DFT results

| formula | space group | system | functional | remark | net moment [μB per atom] |
|---|---|---|---|---|---|
| V3Re2C | P4132 | - | GGA-PBE | - | 0.0 |
| Co4NiRuCu2 | P2/m | - | GGA-PBEsol | - | 0.9 |
| Sr2ZrVO6 | P4/mmm | +4.5% biaxial strain in the (001) plane | GGA-PBEsol | - | 0.1 |
| ZnEuSe$_2$ | Pnma | - | PBE+U | - | 0.0 |
| CsCl-type HgMn | Pm-3m | - | r²SCAN | - | 0.0 |
| CuPt$_2$Co | P2/m | - | revPBE | - | 0.6 |
| antifluorite K2ReCl6 | Fm-3m | - | HSE06@PBE | not the ground state | 0.3 |
| IrRu | Pm$\bar{3}$m | at the lattice parameters of RuTa | LDA | - | 0.3 |
| Sr3Ru2O7 | I4/mmm | - | optB88-vdW | - | 0.3 |
| AlMn$_3$Li$_4$O$_8$ | C2 | - | r²SCAN | - | 0.2 |
| Fe3IrPtNi | P4mm | - | GGA-PBEsol | not the ground state | 1.7 |
| Zn$_2$Pd$_2$Sm | I4/mmm | - | GGA-PBE | - | 1.2 |
| NiCu$_3$K$_4$F$_{12}$ | Im$\bar{3}$m | - | PBE+U | - | 0.1 |
| FeCl2 | - | sheet | WC | - | 1.3 |
| Ba$_2$Mn$_2$Sb$_3$Bi | Immm | biaxial ε$_∥$ = -3%, (001) plane | GGA-PBE | - | 0.0 |
| Ni2GeO4 | Fd-3m | - | PBEsol+U | - | 0.6 |